Simulation summary

| Crystal | Symmetry | Functional | Result |
|---|---|---|---|
| orthorhombic Zn2La3Ca | Pmc2_1 | r²SCAN | reflectance (450 nm) 61 %; reflectance (550 nm) 64 %; reflectance (633 nm) 64 %; reflectance (650 nm) 63 % |
| cubic TlNaKSb | F-43m | r²SCAN+SOC | r2SCAN gap with the coupling 0.00 eV |
| triclinic C15H12N4 | P-1 | r²SCAN+rVV10 | distance to the next valence band 0.00 eV |
| hexagonal SnCuCe | P6_3/mmc | r²SCAN | mean Bader basin volume (Ce) 22.8 Å³; mean Bader basin volume (Cu) 19.2 Å³; mean Bader basin volume (Sn) 31.2 Å³ |
| tetragonal AlPt4Sc5 | P4/mmm | r²SCAN | width of hyperbolic range 0.00 eV; mean interband ε2 from 800 to 2500 nm 27 |
| cubic GaRu2Sb | Fm-3m | r²SCAN | volume 15.1 Å³ per atom |
| CaPdZnGa | R3m | r²SCAN | colour CIELAB (L*) 84; colour CIELAB (a*) 0.00; colour CIELAB (b*) 20; colour CIELAB (C*) 20 |
| monoclinic RhCuBi2O6 | P2_1/c | r²SCAN | nearest neighbours (Cu–O) 1.95 Å; nearest neighbours (Rh–O) 1.99 Å; nearest neighbours (Bi–O) 2.27 Å |
| SrMg2VF8 | Cmmm | HSE06 | computed least direct gap 3.81 eV |
| AgCd2CoF8 | Cmmm | r²SCAN+U | states at the Fermi level 0.10 per eV per atom |
| Er2Ni2Sn | P4/mbm | r²SCAN | states at Fermi level with spin-orbit coupling 0.54 per eV per atom |
| tetragonal Ga2AuPtSr | P4/nmm | r²SCAN | elastic constant (C11) 129 GPa; elastic constant (C12) 56.4 GPa; elastic constant (C13) 88.3 GPa; elastic constant (C33) 121 GPa; elastic constant (C44) 29.5 GPa; elastic constant (C66) 10.4 GPa |
| tetragonal Cu2AgO4 | I4_1/a | HSE06 | computed band gap 0.00 eV |
| orthorhombic In4TiHf3 | Pmna | r²SCAN | states at Fermi level with spin-orbit coupling 0.70 per eV per atom |
| triclinic C16H13NO4 | P-1 | r²SCAN+rVV10 | nearest neighbours (C–H) 1.08 Å; nearest neighbours (O–N) 1.22 Å; nearest neighbours (C–O) 1.23 Å; nearest neighbours (C–C) 1.35 Å |
| orthorhombic RuCoY | Imma | r²SCAN | formation energy -0.23 eV per atom |
| GaHPo | Cm | r²SCAN+rVV10 | hole mass (at 24° from the normal to the bc plane) 1.5 m_e; hole mass (along b) 1.6 m_e; hole mass (at 10° from [10−1]) 2.6 m_e |
| orthorhombic InCu3O6 | Cmmm | r²SCAN | distance to the next valence band of its spin 0.30 eV |
| monoclinic Fe2HgCl6 | P2_1/c | r²SCAN+U+rVV10 | mean Bader basin volume (Hg) 28.6 Å³; mean Bader basin volume (Fe) 11.2 Å³; mean Bader basin volume (Cl) 30.2 Å³ |
| orthorhombic Cu2PdCaSi | Imm2 | HSE06 | computed band gap 0.00 eV |
| tetragonal Pt2CrNb | P4/mmm | r²SCAN | states at Fermi level with spin-orbit coupling 0.82 per eV per atom; cohesive energy with spin-orbit coupling 5.54 eV/atom |
| monoclinic Sc6TeSe3S2 | C2/m | r²SCAN | resistivity times mean free path along worst axis 33.2 ×10⁻¹⁶ Ω m² |
| orthorhombic ZrLa3As4 | Cmmm | r²SCAN+rVV10 | elastic constant (C44) 35.6 GPa; elastic constant (C55) 85.2 GPa; elastic constant (C66) 36.5 GPa |
| Sr2InGa7 | P-4m2 | r²SCAN | electrons per atom (filled shells, Ga 4p) 2.3; band centre from the Fermi level (filled shells, Ga 4p) -3.41 eV |